* bilayer with ZrS2 below and ZrSSe above, AbC CaB stacking, ZrSSe layered S-Zr-Se from the bottom, bottom-up stacking notation, uppercase anions, strained into a commensurate 1×1 cell: HSE06-D3(BJ) on r2SCAN+rVV10 geometries (remark: not checked against measurements) electrostatic potential step (vacuum above minus below) -45.1 mV
* AbC BcA stacking configuration of the parallel MgCl2-on-SnS2 bilayer, bottom-up stacking notation, uppercase anions, strained into a commensurate 1×1 cell: HSE06-D3(BJ) on r2SCAN+rVV10 geometries (remark: not checked against measurements) electrostatic potential step (vacuum above minus below) 63.6 mV
* 2L WSSe (SWSe–SeWS, AbA BcB stacking), 8 GPa pressure applied perpendicular to the layers, first letter is the lowest site, anion sites in capitals: HSE06-D3(BJ) on r2SCAN+rVV10 geometries (remark: not checked against measurements) electrostatic potential step (vacuum above minus below) -107.0 mV
* a bilayer of SnSSe (Se-Sn-S from the bottom) on SnSSe (S-Sn-Se from the bottom) in AbC AcB stacking, sites lettered from the bottom, anions in capitals: rev-vdW-DF2 (remark: not checked against measurements) electrostatic potential step (vacuum above minus below) 13.2 mV, interlayer shear mode of rigid layers 18.8 cm-1, interlayer breathing mode of rigid layers 29.1 cm-1, mean electrostatic potential at the upper layer's atoms minus the lower's 14.0 mV
* a parallel bilayer of MgBr2 on ZrSe2 in AbC BcA stacking, sites lettered from the bottom, anions in capitals, strained to a common lattice: optB86b-vdW (remark: not checked against measurements) electrostatic potential step (vacuum above minus below) 86.5 mV, interlayer shear mode of rigid layers 12.2 cm-1, interlayer breathing mode of rigid layers 31.1 cm-1
* a bilayer of GaSe-type GaInS2 (S-Ga-In-S from the bottom) on HfSe2 in AbC CbbC stacking, sites lettered from the bottom, anions in capitals, strained to a common lattice: rev-vdW-DF2 (remark: not checked against measurements) electrostatic potential step (vacuum above minus below) -211.8 mV
* GaSe multilayer of 4 layers with stacking sequence AbbA, CaaC, AbbA, BaaB, stacking written from the bottom layer up, anion sites capitalized: HSE06-D3(BJ) on r2SCAN+rVV10 geometries (remark: not checked against measurements) electrostatic potential step (vacuum above minus below) -1.4 mV, out-of-plane 2D polarization (positive upward) -0.012 pC/m